DFT results

ZrSi2-type LuGe$_{2}$
functional: RPBE + Boltzmann transport
remark: the same calculation in r2SCAN missed its lab check
a-axis phonon-limited resistivity at 295 K: 24.3 μΩ cm
phonon-limited electrical resistivity along b at 295 K: 38.2 μΩ cm
phonon-limited electrical resistivity along c at 295 K: 16.6 μΩ cm
average electrical resistivity over crystal directions at 295 K, phonon scattering only: 23.5 μΩ cm

gaseous FeI2(CO)3⁻, anion of: tricarbonyldiiodoiron
functional: ωB97M-V//ωB97X-D3(BJ)
ground-state 2S + 1 value: 2

dititanium nitride in P4$_{2}$/mnm, vacancy-mediated migration of platinum, replacing titanium, paired with a vacancy on the Ti sublattice, rich limits from elemental solids or vacancy formation energy falling to zero, secondary compounds ignored
functional: optB86b-vdW on r2SCAN geometries
remark: the same calculation in r2SCAN missed its lab check; diffusion in real samples may be far faster
activation energy for diffusion including vacancy formation in the titanium-rich limit: 5.49 eV
activation energy for diffusion including vacancy formation in the nitrogen-rich limit: 3.32 eV

nickel monosilicide in Pnma, Cu$_{i}$ migration, c > a > b
functional: RPBE on r2SCAN geometries
remark: not checked against measurements
migration barrier E$_{m}$ (∥ [010]): 1.39 eV
E$_{m}$ in the (100) plane: 1.48 eV
activation energy for migration in three dimensions: 1.58 eV
dissolution energy of Cu at the rate-limiting saddle point (reference: bulk copper): 3.04 eV
energy of the true interstitial relative to the lowest-energy configuration, in which it occupies a host site: 0.28 eV
direct interstitial hopping barrier (no intermediate substitutional configuration): 1.20 eV